HSE06 on r2SCAN geometries gives an O atom (bonded to 1 Ga and 3 Zn at 1.95 to 2.15 Å) in amorphous InGaZnO4 (cooled at 270 K/ps) (defect-free, quenched sample 5) (remark: such values missed their lab check; a learned potential made the glass) a ¹⁷O quadrupolar coupling constant C_Q of -3.25 MHz.